First-principles data

compound & symmetry & system & functional & electronic DOS in a window of about ±0.2 eV centered on the Fermi energy [states/eV per atom] \\
\hline
silicon monoarsenide & Pnnm & at 8 gigapascals & r²SCAN+SOC & 0.156 \\